First-principles data

Compound	Space group	Functional	Remark	Energy of mixing from CsK2I3 and CsNa2I3 in the P-3m1 structure [meV/atom]
CsKNaI3	C2/m, No. 12	SOGGA	doubtful: it includes the strain energy of another functional's geometry	10.19